| Compound | Case | Method | C-H bond distance [Å] | C-O bond distance [Å] | Interatomic distance between bonded C atoms [Å] | Perpendicular height above the outermost heavy atom of the adsorbate-free substrate [Å] |
|---|---|---|---|---|---|---|
| (101)-oriented α-cristobalite SiO$_2$ with a single-silanol surface concentration of 4.9 × 10¹⁴ cm⁻² | C atom (bonded to H, O and 2 C) of intact adsorbed AlMe2(OiPr), at a coverage of 0.61/nm² | r2SCAN+rVV10 | 1.10 | 1.45 | 1.52 | 2.4 |